| Crystal | Space group | System | Method | Remark | Surface energy σ [J m⁻²] |
|---|---|---|---|---|---|
| Ga1 O1 Sc3(110) | Pm$\bar{3}$m | - | r²SCAN+rVV10 | - | 1.7 |
| Mg26NiO27 | Fm-3m | (100) surface | DFT-r2SCAN | - | 1.1 |
| Al1 Ir2 Lu2(112) | Immm | - | DFT-r2SCAN | - | 1.6 |
| LiRhGa2 | Fm-3m | (111) surface, another cut | r²SCAN+rVV10 | - | 1.2 |
| AlB2-type zirconium boride(11$\bar{2}$2) | - | - | r²SCAN+rVV10 | - | 3.4 |
| Ge2 La1 Mg2(001) | P4/mmm | - | DFT-r2SCAN | - | 1.1 |
| Ca1 Rh1 Sn2(010) | Cmcm | - | r²SCAN+rVV10 | - | 0.9 |
| Fe1 Si31(211) | I$\bar{4}$3m | no spin | DFT-r2SCAN | - | 1.4 |
| Ba2AgO2Cl | R-3m | (0001) surface | r²SCAN+rVV10 | - | 0.6 |
| Li1 Re1 Sc2(110) | Fm$\bar{3}$m | - | DFT-r2SCAN | - | 1.5 |
| SrGaSiH | P3m1 | (01-11) surface | r²SCAN+rVV10 | may be polar | 1.2 |
| Al1 Pa3(110) | I4/mmm | - | r²SCAN+rVV10 | - | 2.0 |
| Sc3AlO | Pm-3m | (111) surface | r²SCAN+rVV10 | - | 1.6 |
| orthorhombic osmium diboride(110) | Pmmn | - | r²SCAN+rVV10 | - | 2.5 |
| Au2HfAl | Fm-3m | (110) surface | r²SCAN+rVV10 | - | 1.7 |